Computed values

| compound | symmetry | theory | formation energy [eV/atom] |
|---|---|---|---|
| orthorhombic Hf2AgN | Cmcm | HSE06 | -0.95 |
| rhombohedral ordered MgSe0.5S0.5 | R-3m | r2SCANh | -1.59 |
| monoclinic Zr2AlGe | P21/m | r2SCAN | -0.77 |
| olivine Lu2ZnS4 | - | r2SCAN | -1.93 |
| rhombohedral Sc4S3 | R-3m | r2SCAN | -1.79 |
| Mn3Pd7 | C2/m | r2SCAN | -0.41 |
| tetragonal CaHgSn2P4 | I-4 | r2SCAN+rVV10 | -0.25 |
| In2Si2O7 | C2/m | PBE0 | -2.37 |
| cubic Pt2Sc2O7 | Fd-3m | r2SCAN | -2.15 |
| orthorhombic ordered W0.5Mo0.5B | Amm2 | r2SCAN | -0.45 |
| triclinic Ag2HgSiSe2S2 | P1 | r2SCANh | -0.41 |
| Zr6In2N | Fm-3m | r2SCAN | -0.64 |